Simulation summary

Compound & Space group & System & Functional & Result \\
\hline
Cs4HgCdAsP & R3m & (11-20) surface & r²SCAN & E_surf 0.21 J m⁻² \\
cobalt manganese oxide (Co3MnO4) & Pmn2_1 & - & r2SCAN+U & E_form -1.42 eV per atom \\